First-principles data

β-Ga2O3, C_O, charge +4, at a 4-fold site of Ga and a 3-fold site of O, C1 symmetry, local vibrational mode: the 2nd highest of 3 found about its light atoms; HSE06 at r²SCAN's lattice (remark: its lab check passed, but had no case like this; further local modes may be missing); harmonic wavenumber (80-site cell, one k-point): 1528 cm-1
diamond cubic Si (Fd-3m), interstitial N, charge 0, Cs symmetry, local vibrational mode: the 4th highest of 4, mostly of atoms other than the defect's N; r2SCAN; harmonic wavenumber: 525 cm-1
wurtzite GaN (P63mc), Ca on Ga's site next to Li on Ga's site, charge -2, Cs symmetry, local vibrational mode: the 4th highest of 5 found about its light atoms, in a phonon gap; r2SCAN (remark: its lab check passed, but had no case like this; the defect has a further local mode, which wasn't calculated; further local modes may be missing); harmonic wavenumber: 415 cm-1; harmonic wavenumber (⁶Li in place of ⁷Li at the defect's Li): 423 cm-1
α-cristobalite SiO2(101) with 4.9 single silanols per nm², band of the twist of SiH2 bonded to two O (one mode per cell) at the reacting site after the step O-SiH3* + H2O → O-SiH2(OH)* + H2 (earlier: SiH3(NiPr2) binds at O-H and loses NiPr2 as HNiPr2), 1.6 nm² cell; PBEsol (remark: such values missed their lab check in r2SCAN+rVV10; the product may have lower forms); harmonic wavenumber: 740 cm-1
HfO2 (Pca21), Al on Hf's site next to Si on Hf's site, charge -3, C1 symmetry, local vibrational mode: the highest of 2, mainly a stretch of O-Si; HSE06 at r²SCAN's lattice (remark: its lab check passed, but had no case like this); harmonic wavenumber: 863 cm-1
4H-SiC (P63mc), Ti on Si's site next to interstitial H, 4H polytype, charge -1, Cs symmetry, local vibrational mode: the highest of 3, mainly a stretch of Ti-H; RPBE at r²SCAN's lattice; harmonic wavenumber: 1677 cm-1
AlN(10-10), with one NH2 on each top Al and one H on each top N, band of the torsion of NH2 bonded to Al (mixed with the rock of NH2 bonded to Al; wag of NH2 bonded to Al; one mode per cell), 0.9 nm² cell; rev-vdW-DF2; harmonic wavenumber: 610 cm-1
gaseous BrCN⁺, doublet, cation of: cyanogen bromide; ωB97X-D3(BJ); harmonic wavenumber (mode 1 of 4 in ascending order): 313 cm-1; harmonic wavenumber (mode 2 of 4 in ascending order): 362 cm-1; harmonic wavenumber (mode 3 of 4 in ascending order): 678 cm-1; harmonic wavenumber (mode 4 of 4 in ascending order): 2021 cm-1
β-Si3N4(0001) with 6.0 NH2 and 6.0 NH per nm², band of the C-O stretch of CO bonded to Mo (the higher in wavenumber of 2 such; one mode per cell) at the reacting site after the step Mo(CO)6 → Mo(CO)5* + CO, 1.5 nm² cell; rev-vdW-DF2 (remark: such values missed their lab check in r2SCAN+rVV10; the product may have lower forms); harmonic wavenumber: 2063 cm-1
indium gallium zinc oxide InGaZnO4 (P2/m, No. 10), (Si_Ga + V_Ga) complex, Ga and Zn ordered in rows, charge -2, C1 symmetry, local vibrational mode: the 2nd highest of 4; PBEsol at r²SCAN's lattice (remark: its lab check passed, but had no case like this); harmonic wavenumber: 823 cm-1
OH/H-terminated Ge(100)-(2×1) (one of each per dimer, all OH on the same side of the dimer row), gain peak (mostly the antisymmetric C-H stretch of CH3 bonded to C; the higher in wavenumber of 2 such) in the infrared difference spectrum (after less before, reacting groups only, field normal to the surface, 20 cm-1 line width) of the step O-H* + Hf(NEtMe)4 → O-Hf(NEtMe)3* + HNEtMe, 1.3 nm² cell; r²SCAN+rVV10 (remark: the product may have lower forms); harmonic wavenumber: 3083 cm-1
gaseous Nb(O)H⁺, doublet, cation of: hydridooxoniobium; ωB97X-D3(BJ); harmonic wavenumber (mode 1 of 3 in ascending order): 605 cm-1; harmonic wavenumber (mode 2 of 3 in ascending order): 1152 cm-1; harmonic wavenumber (mode 3 of 3 in ascending order): 1956 cm-1
Si0.5Ge0.5(100)-(2×1), with one H on each dimer atom, band of the umbrella of CH3 bonded to N (mixed with the antisymmetric deformation of CH3 bonded to N; 7 modes per cell) at the reacting site after the step Si-H* + Hf(NMe2)4 → Si-Hf(NMe2)3* + HNMe2, 1.2 nm² cell; PBEsol (remark: one random arrangement of the alloy; the product may have lower forms); harmonic wavenumber (intensity-weighted mean): 1382 cm-1
C-type Y2O3, Si_Y, charge +1, C2 symmetry, local vibrational mode: the 2nd highest of 4; RPBE at r²SCAN's lattice (remark: its lab check passed, but had no case like this); harmonic wavenumber: 748 cm-1